Calculated properties

crystal & system & method & result \\
\hline
gaseous ZrF4(C2H4) & name: (ethylene)tetrafluorozirconium & ωB97X-D3(BJ) & zero-point energy 1.685 eV \\
gaseous BeBr⁺ & singlet, cation of: beryllium monobromide & ωB97X-D3(BJ) & zero-point energy 0.054 eV; harmonic wavenumber 867 cm-1 \\
gaseous SiF(NH3) & name: amminefluorosilicon & ωB97X-D3(BJ) & zero-point energy 1.107 eV; lowest harmonic wavenumber 58 cm-1; highest harmonic wavenumber 3614 cm-1 \\
gaseous Te(tBu)2⁺ & doublet, cation of: bis(tert-butyl)tellurium & ωB97X-D3(BJ) & zero-point energy 6.657 eV \\
gaseous SiF3(OEt) & name: ethoxytrifluorosilane & ωB97X-D3(BJ) & zero-point energy 2.216 eV \\
gaseous TiH3Cl⁻ & doublet, anion of: chlorotrihydridotitanium & ωB97X-D3(BJ) & zero-point energy 0.427 eV; lowest harmonic wavenumber 161 cm-1; highest harmonic wavenumber 1582 cm-1 \\
gaseous C6H6⁺ & doublet, cation of: benzene & ωB97X-D3(BJ) & zero-point energy 2.688 eV \\
gaseous CF2Br2⁺ & doublet, cation of: dibromodifluoromethane & ωB97X-D3(BJ) & zero-point energy 0.330 eV; lowest harmonic wavenumber 187 cm-1; highest harmonic wavenumber 1345 cm-1 \\